With DFT-r2SCAN, we obtain for N on As's site next to a vacancy of Ga in zinc-blende GaAs [F-43m] (charge -3, C3v symmetry, local vibrational mode: the highest of 2, 2-fold degenerate) an isotopic shift in harmonic frequency on replacing the defect's ¹⁴N with ¹⁵N of -19.2 cm^-1.

With r2SCAN with semicore states, we obtain for an O atom (bonded to 1 In, 1 Ga and 1 Zn at 1.89 to 2.09 Å) in amorphous InGaZnO_x (In/Ga/Zn molar ratio 2/3/1) (defect-free, melt-quenched sample 7) (remark: such values missed their lab check; a learned potential made the glass) an electric quadrupole coupling constant C_Q of the O-17 nucleus of -3.96 MHz.

With TASK, we obtain for an O vacancy with 2 La in place of 2 Hf beside it near the interface of orthorhombic HfO2(100) on amorphous SiO2 (orthorhombic HfO2 side, distance to interface 1 = 0.7 Å) (remark: one site in one model; includes a wider rearrangement of the stack; the same calculation in HSE06 missed its lab check) a trap energy above the o-HfO2 valence band maximum, 0/-2 transition of 4.88 eV.

Calculations on the fragmentation of the cyclic adsorbate C(CH2CH3)(SiI3)CHCHCHCH into ethyl-Cp and SiI3 adspecies on the cobalt/silicon-terminated (110) facet of CoSi2 with harmonic transition-state theory on r2SCAN+rVV10//rev-vdW-DF2 (remark: the same calculation in rev-vdW-DF2 missed its lab check on barriers) yield a lg(k_fwd/s⁻¹) at 200 °C of 8.3, a lg(k_fwd/s⁻¹) at 300 °C of 8.9, a lg(k_fwd/s⁻¹) at 400 °C of 9.3, a lg(k_rev/s⁻¹) at 300 °C, site-normalised, unit coverages of -8.5 and a log10 of the reactive sticking coefficient at 300 °C of 0.0.

With rev-vdW-DF2, we obtain for MoCl3* on Si-terminated Mo3Si(110) precovered with 17.7 Si*/nm² (supercell area of 1.35 nm²) (remark: this method missed its lab check on clean surfaces; the surface itself rearranges; an adsorbed state may be short-lived; the search may have missed a lower arrangement of the layer) a surface binding energy of the adsorbate, Eb (negative if bound) of -3.79 eV and an adsorption energy difference from the bare surface (positive if weaker) of 0.43 eV.

With RPBE, we obtain for tetragonal ZrAl3 [I4/mmm] (DO₂₃, stretched along [001] with transverse and shear stresses relaxed) (remark: not checked against measurements; in r2SCAN an instability sets in before the peak) a critical engineering strain εc at peak tensile stress of 17.5 %.

Calculations on one impact of a neutral 35 eV Ar atom on F- and NH-containing amorphous Si3N4 after atomic rearrangement (along the normal, straight-in line passing 1.77 Å from H (z = +0.7 Å) and 1.30 Å from N (z = 0), z from the top, slab at 0 K) with r2SCAN+rVV10 on r2SCAN geometries (remark: not checked against measurements; a longer run might end differently; one trajectory, not a mean; a learned potential made the glass) yield an E_final − E_initial (relaxed slab + outgoing species at rest vs. untouched slab + free projectile) of 0.67 eV.

With r2SCAN+rVV10, we obtain for Ni_4 cluster on TiN(111) with F at 100% of the next-layer N sites (energetically preferred flat adsorption geometry) (remark: an idealized termination; the flat form isn't level) a minimum Ni–Ni distance within the cluster of 2.25 Å, a shortest bond length to surface F of 2.05 Å, a cluster charge by Bader (QTAIM) partitioning of 0.50 e, a cluster-projected net spin moment, Hirshfeld scheme of 5.4 μ_B and an E_adh, frozen free-cluster reference (positive = bound) of 1.08 eV.